Relaxed structures from a DFT study of the etch step (*O)SiF3 + ClF3(g) → *OClF2 + SiF4(g) (ClF3 breaking the last Si-O back bond; once the site has reacted with 1 HF) on α-quartz SiO2(0001) with 9.7 F per nm²

They can include metastable forms, forms that only their symmetry keeps from distorting, and reference structures, such as a clean host or a free molecule. Many lattices were held, and may come from another functional. Learned potentials proposed many of the starting structures, and made any amorphous part.

A slab (1 Cl, 14 F, 15 H, 70 O and 34 Si atoms), relaxed in r2SCAN+rVV10 with the first 56 atoms held:
134
Lattice="12.8783 0 0 -6.4392 11.153 0 0 0 27.5" pbc="T T F"
O 4.898 0.035 6
H 0.004 0.703 6.009
O 0.299 1.628 6
H 8.283 2.296 6.009
O 8.578 3.221 6
H 3.683 3.89 6.009
O 3.978 4.815 6
H -0.916 5.483 6.009
O -0.621 6.408 6
H 7.363 7.076 6.009
O 7.658 8.001 6
H 2.764 8.669 6.009
O 3.058 9.595 6
H -1.836 10.263 6.009
H 6.634 0.006 6.192
H 2.035 1.599 6.192
H 10.314 3.192 6.192
H 5.714 4.786 6.192
H 1.115 6.379 6.192
H -3.484 7.972 6.192
H 4.794 9.565 6.192
O 7.541 0.274 6.441
O 2.942 1.867 6.441
O -1.658 3.46 6.441
O 6.621 5.053 6.441
O 2.022 6.647 6.441
O -2.578 8.24 6.441
O 5.701 9.833 6.441
Si 4.106 0.968 7.098
Si -0.493 2.562 7.098
Si 7.786 4.155 7.098
Si 3.187 5.748 7.098
Si -1.413 7.341 7.098
Si 6.866 8.935 7.098
Si 2.267 10.528 7.098
O 9.677 0.513 7.697
O 5.077 2.107 7.697
O 0.478 3.7 7.697
O 8.757 5.293 7.697
O 4.157 6.887 7.697
O -0.442 8.48 7.697
O -5.042 10.073 7.697
O -0.869 1.538 8.291
O 7.41 3.131 8.291
O 2.81 4.724 8.291
O -1.789 6.317 8.291
O 6.49 7.911 8.291
O 1.891 9.504 8.291
O -2.709 11.097 8.291
Si 10.744 0.739 8.89
Si 6.144 2.333 8.89
Si 1.545 3.926 8.89
Si -3.054 5.519 8.89
Si 5.225 7.113 8.89
Si 0.625 8.706 8.89
Si -3.974 10.299 8.89
O 6.639 0.919 9.491
O 2.039 2.519 9.503
O 10.322 4.108 9.489
O 5.728 5.702 9.492
O 1.126 7.295 9.486
O -3.466 8.894 9.496
O 4.804 10.477 9.481
O 10.048 1.574 10.088
O 5.448 3.165 10.088
O 0.846 4.766 10.085
O 9.132 6.365 10.089
O 4.497 7.94 10.069
O -0.077 9.539 10.089
O -4.678 11.142 10.076
Si 1.706 1.475 10.696
Si 9.991 3.07 10.684
Si 5.394 4.663 10.683
Si 0.807 6.261 10.686
Si -3.805 7.862 10.697
Si 4.445 9.436 10.667
Si -0.136 11.035 10.685
O 2.96 9.725 11.233
O 4.832 0.152 11.292
O 0.236 1.754 11.301
O 8.517 3.33 11.283
O 3.927 4.92 11.296
O -0.654 6.533 11.313
O 7.614 8.149 11.313
O 7.372 0.078 11.884
O 2.797 1.667 11.878
O -1.813 3.271 11.876
O 6.476 4.848 11.872
O 1.904 6.457 11.858
O -2.711 8.047 11.882
O 5.487 9.597 11.877
Si 4.095 0.937 12.497
Si -0.501 2.561 12.49
Si 7.786 4.136 12.478
Si 3.209 5.75 12.485
Si -1.398 7.345 12.495
Si 6.863 9.001 12.484
Si 2.267 10.526 12.453
O -5.201 10.269 13.009
O 9.687 0.506 13.051
O 0.474 3.704 13.091
O 8.763 5.262 13.094
O 4.201 6.867 13.088
O -0.419 8.46 13.139
O 5.038 2.071 13.162
H -4.257 10.279 13.261
O -2.756 10.98 13.628
O -0.894 1.575 13.703
O 7.407 3.103 13.662
O 2.815 4.733 13.68
O -1.796 6.332 13.689
O 6.521 7.963 13.683
O 1.931 9.497 13.651
Si 10.775 0.668 14.23
Si 1.586 3.877 14.235
Si -3.015 5.46 14.248
Si 5.331 7.048 14.227
Si 0.768 8.565 14.224
Si 6.205 2.24 14.259
F 1.353 7.138 14.544
F 5.916 5.639 14.629
F 6.74 0.82 14.687
F 2.135 2.456 14.676
F 10.416 4.07 14.732
F 4.888 10.418 14.672
Cl 3.455 0.306 15.391
F 10.1 1.315 15.486
F 5.61 2.906 15.545
F 0.96 4.515 15.517
F 9.213 6.178 15.48
F 4.679 7.653 15.515
F 0.235 9.13 15.581
F -2.149 10.135 15.746
F 3.321 0.617 17.069

A slab (1 Cl, 14 F, 15 H, 70 O and 34 Si atoms), relaxed in r2SCAN+rVV10 with the first 56 atoms held:
134
Lattice="12.8783 0 0 -6.4392 11.153 0 0 0 27.5" pbc="T T F"
O 4.898 0.035 6
H 0.004 0.703 6.009
O 0.299 1.628 6
H 8.283 2.296 6.009
O 8.578 3.222 6
H 3.683 3.89 6.009
O 3.978 4.815 6
H -0.916 5.483 6.009
O -0.621 6.408 6
H 7.363 7.076 6.009
O 7.658 8.001 6
H 2.764 8.669 6.009
O 3.058 9.595 6
H -1.836 10.263 6.009
H 6.634 0.006 6.192
H 2.035 1.599 6.192
H 10.314 3.192 6.192
H 5.714 4.786 6.192
H 1.115 6.379 6.192
H -3.484 7.972 6.192
H 4.794 9.565 6.192
O 7.541 0.274 6.441
O 2.942 1.867 6.441
O -1.658 3.46 6.441
O 6.621 5.054 6.441
O 2.022 6.647 6.441
O -2.578 8.24 6.441
O 5.701 9.833 6.441
Si 4.106 0.968 7.098
Si -0.493 2.562 7.098
Si 7.786 4.155 7.098
Si 3.186 5.748 7.098
Si -1.413 7.342 7.098
Si 6.866 8.935 7.098
Si 2.267 10.528 7.098
O 9.677 0.514 7.697
O 5.077 2.107 7.697
O 0.478 3.7 7.697
O 8.757 5.293 7.697
O 4.157 6.887 7.697
O -0.442 8.48 7.697
O -5.042 10.073 7.697
O -0.869 1.538 8.291
O 7.41 3.131 8.291
O 2.81 4.724 8.291
O -1.789 6.317 8.291
O 6.49 7.911 8.291
O 1.891 9.504 8.291
O -2.709 11.097 8.291
Si 10.744 0.739 8.89
Si 6.144 2.333 8.89
Si 1.545 3.926 8.89
Si -3.054 5.519 8.89
Si 5.224 7.113 8.89
Si 0.625 8.706 8.89
Si -3.974 10.299 8.89
O 6.586 0.913 9.516
O 10.339 4.106 9.474
O 5.72 5.693 9.461
O 1.123 7.291 9.468
O -3.474 8.891 9.494
O 4.791 10.469 9.471
O 2.073 2.547 9.556
O 1.787 0.015 10.072
O 10.057 1.578 10.092
O 5.456 3.169 10.097
O 0.837 4.772 10.078
O 9.132 6.353 10.087
O 4.476 7.926 10.062
O -0.072 9.535 10.099
Si 1.759 1.479 10.739
Si 10.017 3.08 10.68
Si 5.402 4.676 10.672
Si 0.808 6.267 10.675
Si -3.82 7.852 10.687
Si 4.422 9.424 10.651
Si -0.125 11.022 10.719
O 7.566 8.095 11.245
O 2.943 9.71 11.227
O 8.549 3.364 11.282
O 3.945 4.929 11.311
O -0.65 6.543 11.308
O 4.866 0.082 11.426
O 0.299 1.766 11.357
O 6.507 4.91 11.824
O 1.921 6.487 11.826
O 7.417 0.106 11.873
O 2.854 1.633 11.948
O -1.773 3.285 11.858
O -2.728 8.039 11.87
O 5.465 9.574 11.856
Si 7.815 4.214 12.445
Si 6.862 8.98 12.414
Si -0.464 2.604 12.508
Si 3.227 5.801 12.471
Si -1.397 7.371 12.478
Si 2.294 10.534 12.458
Si 4.145 0.927 12.589
O -5.045 10.191 12.77
O 9.759 0.485 13.033
O 8.796 5.35 13.04
O 4.226 6.928 13.047
O 0.494 3.763 13.102
O -0.418 8.507 13.088
O 5.119 1.974 13.322
O 7.415 3.231 13.647
O -0.868 1.625 13.724
O 2.821 4.831 13.695
O -1.766 6.378 13.7
O 6.542 8.017 13.68
O 1.934 9.518 13.659
H -5.044 10.548 13.683
O -2.675 10.901 13.766
Si 10.823 0.677 14.228
Si -3.013 5.525 14.228
Si 5.341 7.1 14.204
Si 0.75 8.591 14.199
Si 6.384 2.214 14.312
Si 1.595 3.974 14.257
F 1.326 7.158 14.505
F 7.207 0.899 14.571
F 5.915 5.686 14.604
F 2.181 2.59 14.724
F 10.379 4.122 14.718
F 4.991 10.444 14.657
F 1.656 0.005 15.083
Cl 3.459 0.094 15.321
F 9.198 6.252 15.445
F 10.122 1.29 15.485
F 0.936 4.63 15.515
F 4.676 7.7 15.488
F 0.181 9.127 15.552
F 5.129 0.195 15.722
F 5.865 2.811 15.66

A slab (1 Cl, 14 F, 15 H, 70 O and 34 Si atoms), relaxed in r2SCAN+rVV10 with the first 56 atoms held:
134
Lattice="12.8783 0 0 -6.4392 11.153 0 0 0 27.5" pbc="T T F"
O 4.898 0.035 6
H 0.004 0.703 6.009
O 0.299 1.628 6
H 8.283 2.296 6.009
O 8.578 3.221 6
H 3.683 3.89 6.009
O 3.978 4.815 6
H -0.916 5.483 6.009
O -0.621 6.408 6
H 7.363 7.076 6.009
O 7.658 8.001 6
H 2.764 8.669 6.009
O 3.058 9.595 6
H -1.836 10.263 6.009
H 6.634 0.006 6.192
H 2.035 1.599 6.192
H 10.314 3.192 6.192
H 5.714 4.786 6.192
H 1.115 6.379 6.192
H -3.484 7.972 6.192
H 4.794 9.565 6.192
O 7.541 0.274 6.441
O 2.942 1.867 6.441
O -1.658 3.46 6.441
O 6.621 5.053 6.441
O 2.022 6.647 6.441
O -2.578 8.24 6.441
O 5.701 9.833 6.441
Si 4.106 0.968 7.098
Si -0.493 2.562 7.098
Si 7.786 4.155 7.098
Si 3.187 5.748 7.098
Si -1.413 7.341 7.098
Si 6.866 8.935 7.098
Si 2.267 10.528 7.098
O 9.677 0.513 7.697
O 5.077 2.107 7.697
O 0.478 3.7 7.697
O 8.757 5.293 7.697
O 4.157 6.887 7.697
O -0.442 8.48 7.697
O -5.042 10.073 7.697
O -0.869 1.538 8.291
O 7.41 3.131 8.291
O 2.81 4.724 8.291
O -1.789 6.317 8.291
O 6.49 7.911 8.291
O 1.891 9.504 8.291
O -2.709 11.097 8.291
Si 10.744 0.739 8.89
Si 6.144 2.333 8.89
Si 1.545 3.926 8.89
Si -3.054 5.519 8.89
Si 5.225 7.113 8.89
Si 0.625 8.706 8.89
Si -3.974 10.299 8.89
O 6.651 0.922 9.486
O 2.042 2.525 9.521
O 10.329 4.112 9.492
O 5.726 5.7 9.486
O 1.126 7.298 9.49
O -3.471 8.891 9.493
O 4.791 10.473 9.48
O 10.057 1.578 10.091
O 5.445 3.166 10.088
O 0.848 4.769 10.084
O 9.121 6.36 10.084
O 4.497 7.939 10.072
O -0.078 9.543 10.085
O -4.682 11.142 10.071
Si 1.705 1.468 10.706
Si 10.008 3.074 10.69
Si 5.393 4.666 10.681
Si 0.802 6.261 10.686
Si -3.82 7.857 10.689
Si 4.439 9.435 10.67
Si -0.136 11.041 10.679
O 4.833 0.178 11.27
O 0.232 1.744 11.302
O 8.533 3.334 11.292
O 3.93 4.935 11.301
O -0.669 6.522 11.298
O 7.595 8.138 11.298
O 2.958 9.715 11.252
O 7.368 0.079 11.884
O 2.781 1.633 11.906
O -1.793 3.279 11.88
O 6.484 4.854 11.86
O 1.889 6.463 11.869
O -2.73 8.037 11.876
O 5.489 9.61 11.872
Si 4.096 0.921 12.505
Si -0.487 2.558 12.499
Si 7.792 4.147 12.473
Si 3.207 5.768 12.486
Si -1.409 7.342 12.475
Si 6.864 9.005 12.47
Si 2.26 10.528 12.462
O -5.177 10.271 12.966
O 9.682 0.507 13.058
O 0.51 3.677 13.103
O 8.766 5.273 13.094
O 4.193 6.9 13.08
O -0.426 8.469 13.087
O 5.03 2.063 13.171
H -4.267 10.24 13.307
O -2.659 10.896 13.609
O -0.896 1.573 13.708
O 7.4 3.12 13.658
O 2.823 4.766 13.692
O -1.792 6.344 13.688
O 6.522 7.979 13.68
O 1.903 9.517 13.672
Si 10.775 0.666 14.233
Si 1.63 3.854 14.246
Si -3.012 5.472 14.249
Si 5.329 7.063 14.216
Si 0.701 8.621 14.225
Si 6.193 2.272 14.262
F 5.91 5.646 14.596
F 6.736 0.856 14.713
F 2.232 2.46 14.668
F 10.416 4.082 14.737
F 1.258 7.217 14.661
F 4.887 10.412 14.669
Cl -2.397 11.075 15.402
F 10.102 1.306 15.494
F 5.597 2.949 15.54
F 0.988 4.479 15.528
F 9.217 6.195 15.477
F 4.689 7.654 15.517
F 0.061 9.278 15.5
F -4.004 11.091 15.585
F 4.179 0.064 17.101
